Calculated properties

r²SCAN+rVV10 gives Y3InTe2 (#71) a zz component of the In electric-field-gradient tensor in its principal axis system of 10.0 ×10²¹ V/m², a (Vxx − Vyy)/Vzz at the In site of 0.38, a magnitude of e²qQ/h at the In site of 187 MHz, a frequency of the uppermost In NQR line of 30.8 MHz, a zz component of the Te electric-field-gradient tensor in its principal axis system of -1.78 ×10²¹ V/m² and a (Vxx − Vyy)/Vzz at the Te site of 0.82.
DFT (r2SCAN) predicts that LaZrRh (#129) has a R(450 nm) of 51 %, a R(550 nm) of 47 %, a R(633 nm) of 50 % and a R(650 nm) of 51 %.
DFT (r2SCAN) predicts that Na3Np2TcN6 (#12) has a hole effective mass along the b axis of 0.16 m₀.
DFT (r2SCAN) predicts that SrMgIrGe2 (I-4m2) has a formation energy of -0.52 eV atom⁻¹.